DFT results

We ran r2SCAN+SOC on rhombohedral radium aluminum hydride RaAl2H6 (R3m, #160) and found that its calculated bandgap is 2.43 eV.